| Compound | Space group | System | Method | Calculated VBM–CBM gap [eV] | observed |
|---|---|---|---|---|---|
| ordered In0.2Al0.8P | R3m, #160 | +0.5% biaxial strain in the (0001) plane | M05-2X | 3.87 | - |
| Al2 As4 In5 P3 | R3m, #160 | - | DD-RSH-CAM | 1.06 | - |
| F3 Mo1 O3 Rb3 | R3, #146 | - | r²SCAN | 4.43 | - |
| ordered PbS0.8Te0.2 | C2/m, #12 | - | r2SCAN+rVV10 | 0.75 | - |
| Ga2Al2P3Sb | Amm2 | - | PBEsol | 0.16 | - |
| Al1 Ga1 Po1 Te4 | I-4, #82 | - | HSE06 | 2.02 | - |
| ordered Ga0.25Al0.75As | Pmm2, #25 | - | HSE06 | 2.09 | Ga0.25Al0.75As (alloy, F-43m): band gap = 2.0 eV (300 K, indirect, Schottky barrier photoresponse) |
| Lu1 Sc1 Se2 | R3m, #160 | - | WC | 0.00 | - |
| Cr2 Ir5 Ru1 | I4/mmm, #139 | - | PBEsol+DMFT | 0.00 | - |
| ordered In0.5Ga0.5As | Cm, #8 | - | rev-vdW-DF2 | 0.00 | In0.5Ga0.5As (alloy): band gap = 0.8 eV (polycrystal, 100 K, direct, n = 5e16 to 2.5e18 cm-3, photoconductivity) |
| L12 Fe3Pt | Pm-3m, #221 | -1.2% biaxial strain in the (110) plane | r²SCAN | 0.00 | - |
| chalcopyrite magnesium germanium diphosphide | - | +0.75% shear strain between [100] and [001] | HSE06 | 2.10 | unstrained MgGeP2 (sphalerite, F-43m): band gap = 2.0 eV |